Computed values

SiC (space group F4̄3m), lattice parameters set to GeC values
functional: r²SCAN
calculated Eg (direct): 4.853 eV
measured: unstrained SiC (3C, F-43m): smallest direct gap = 6.0 eV (298 K)